First-principles data

Calculations on monoclinic ScGaAu₂O₆ in #10 with DFT (r2SCAN) (remark: without LO-TO splitting) yield a top zone-centre optical mode of 795 cm^-1.